First-principles data

Compound; Symmetry; System; expt.; Method; Remark; Result
Ir2TaO6; P42/mnm; -; -; DFT (r2SCAN); -; "density 10.97 g/cm³; energy above competing phases 81 meV/atom; cohesive energy 6.04 eV/atom; states at Fermi level 0.20 per eV per atom"
Sr2GeAs4; I-42d; neutral Sr vacancy, Sr-rich; -; DFT (r2SCAN); -; formation energy 3.5 eV
SrRuO3; Cmcm; -; -; DFT (r2SCAN); -; "mean surface energy of the equilibrium shape 1.02 J/m²; share of the equilibrium shape on its main form of face 32 %; flatness of the equilibrium shape 1.21; elongation of the equilibrium shape 1.07; sphericity of the equilibrium shape 0.92; formation energy of a 5 nm particle -1.839 eV per atom"
Ba₄Nb₃F₂₀; Cc; -; -; hybrid DFT (HSE06); -; calculated band gap 2.0 eV
KBa₅PtBi₂; Immm; (001) slab; -; r2SCAN+rVV10; -; work function 2.2 eV
Ca₂RhNbO₆; P2₁/c; (011) slab; -; DFT (r2SCAN); -; surface energy 1.6 J/m2
CeZr₆Sn₁₆TcO₄₈; C2/m; -; -; DFT (r2SCAN); the magnetic order is undecided; net magnetic moment 0.0 μB/atom
Bi₂Zr₅O₁₃; P2₁/c; -; -; DFT (r2SCAN); -; bulk modulus 114 GPa
GdBi31O16Se32; P1; -; -; r2SCAN+rVV10; the magnetic order is undecided; "largest atomic moment 6.87 μB; magnetisation 0.04 T; lead of parallel spins over the best other order 0.0 meV per magnetic atom"
Cs₆Tl₂YTe₄F₂₃; C2/m; -; -; r2SCAN+rVV10; -; "shear modulus 8 GPa; Young's modulus 22 GPa"
Hf₂₄ZrSi₇O₆₄; P4̄2m; -; -; DFT (r2SCAN); -; "density 9.12 g/cm³; energy above competing phases 65 meV/atom; cohesive energy 7.49 eV/atom"
BeIn₂SiS₄; P2/c; -; -; DFT (r2SCAN); -; formation energy -0.7 eV/atom
RbHf₇N₈; P6̄m2; -; -; DFT (r2SCAN); -; "density 11.90 g/cm³; energy above competing phases 36 meV/atom; states at Fermi level 0.20 per eV per atom"
ordered K₀.₅Na₁.₅SrTeI₂; C2/m; -; -; r2SCAN+rVV10; -; volume 36 Å³/atom
Nd2O3; P-3m1; -; -; hybrid DFT (HSE06); 4f moments left out; net magnetic moment 0.0 μB/atom
Nb₁₆Sn₅C₁₂; P6̄m2; -; -; DFT (r2SCAN); -; net magnetic moment 0.0 μB/atom
As₂Se₃ (arsenic(III) selenide); P2₁2₁2; -; As2Se3 (amorphous): density 4.6 g/cm³; r2SCAN+D4; -; "density 4.47 g/cm³; energy above competing phases 32 meV/atom"
ErCo₃Si₂; P6₃/mmc; -; -; DFT (r2SCAN); -; "density 8.44 g/cm³; energy above competing phases 29 meV/atom; states at Fermi level 0.35 per eV per atom"
langbeinite-type Rb₂Mg₂W₃O₁₂; -; (110) slab; -; DFT (r2SCAN); perhaps lowered by a distortion; surface energy 0.5 J/m2
PdHf₇O₁₆; P1; -; -; DFT (r2SCAN); -; "shear modulus 99 GPa; Young's modulus 260 GPa"
Pt2ZnAl; P4/mmm; -; -; DFT (r2SCAN); -; formation energy -0.8 eV/atom
Sr₅Bi₂Te₂; P2₁; neutral vacancy on the Te sublattice (VTe); -; r2SCAN+rVV10; -; change of the net moment by a vacancy 0.00 μB
BaLuHO₂; P3₁; -; -; DFT (r2SCAN); -; "density 7.31 g/cm³; energy above competing phases 23 meV/atom; cohesive energy 5.55 eV/atom"
BiBO₃ (bismuth orthoborate); P2₁3; -; -; DFT (r2SCAN); -; formation energy -1.9 eV/atom